Computed values

Q: What does DFT (r2SCAN) give for Al2RhO5 (P21/c)?
A: The E_f is -2.38 eV atom⁻¹.

Q: What does DFT (r2SCAN) give for InMo₃N₅ (C2/m)?
A: The E_f is -0.36 eV atom⁻¹.